Simulation summary

r²SCAN gives Sc2SbTe in P6_3/mmc a magnetic moment of 0.00 Bohr magnetons per atom. r²SCAN predicts that MnNiZn in Cmcm has a magnetic moment of 0.00 Bohr magnetons per atom. r²SCAN+U predicts that MnGe(BO3)2 in P312 has a magnetic moment of 0.00 Bohr magnetons per atom. r²SCAN gives Zr7MnCo12ZnInSn6 in R3m a magnetic moment of 0.09 Bohr magnetons per atom. r²SCAN gives LaPd2O3 in Pmmn a magnetic moment of 0.00 Bohr magnetons per atom. GGA-PBEsol predicts that CsPt2SnGe in I4mm has a magnetic moment of 0.00 Bohr magnetons per atom. HSE gives Ba2ZnN2 in I4/mmm a magnetic moment of 0.00 Bohr magnetons per atom. HSE predicts that YAgO2 in R-3m has a magnetic moment of 0.00 Bohr magnetons per atom. r²SCAN predicts that CsRbZnTiO4 in I-4 has a magnetic moment of 0.00 Bohr magnetons per atom. r²SCAN+rVV10 predicts that Si2TeS in P1 has a magnetic moment of 0.00 Bohr magnetons per atom. r²SCAN predicts that Ti4Be2C5 in R-3m has a magnetic moment of 0.00 Bohr magnetons per atom. r²SCAN predicts that GdTaO3 in Amm2 has a magnetic moment of 0.00 Bohr magnetons per atom.